First-principles data

HSE06 predicts that an O vacancy plus added SH near the interface between amorphous SiO2 and the amorphous InGaZnO4 beneath it (0.8 Å from interface 1 on the amorphous InGaZnO4 side) (remark: one site in one model; a lower structure may be missing; the passivant doesn't stay bonded at the defect; includes a wider rearrangement of the stack; not checked against measurements) has a free-radical SH binding energy (positive for binding), total charge +2 unchanged of 1.73 eV and a SH binding energy in the n-type limit (εF at the CBM of amorphous InGaZnO4, isolated-radical reference, positive means bound) of 3.27 eV.

r2SCAN predicts that dangling bond on a Si atom bonded to three Si, with added SH, near the interface of Si2N2O on Si(001) (1.0 angstroms inside the silicon from interface 2) (remark: one site in one model; the site was built around H, so may be tight; a lower structure may be missing; its depth differs with its charge; not checked against measurements) has a free-radical SH binding energy (positive for binding), total charge 0 unchanged of 1.66 eV, an E_bind (> 0 for bound) with respect to free SH•, EF at VBM(Si) of 1.66 eV, a binding energy relative to an isolated SH radical (positive if bound), EF at the middle of the Si gap of 1.66 eV and an Eb (>0 bound, free SH radical reference) with EF at the CBM of Si of 1.58 eV.